Simulation summary

LaNi4Ga (P-6m2)
functional: PBE
D(E) averaged from about 0.2 eV below to about 0.2 eV above EF: 0.656 states/eV per atom